According to r2SCAN+rVV10, Ba2Sr4Bi3O2 [I4/mmm, no. 139] has a calculated E_gap with SO coupling of 0.00 eV.

According to r2SCAN+rVV10, RbUTiTe5 [Pmma, no. 51] has a calculated E_gap with SO coupling of 0.00 eV.

At the r2SCAN level, NiPd6Sb2 [R-3m, no. 166] shows a calculated E_gap with SO coupling of 0.00 eV.

At the r2SCAN+rVV10 level, RbMnThS3 [Cmcm] shows a calculated E_gap with SO coupling of 0.00 eV.